- BiSr3Se4 (I4/mmm, tetragonal): r²SCAN+rVV10 bulk modulus 50 GPa
- ZrNbNiSi2 (C2/m): r²SCAN average Zr Bader charge 1.42 e, average Nb Bader charge 0.96 e, average Ni Bader charge -0.78 e, average Si Bader charge -0.80 e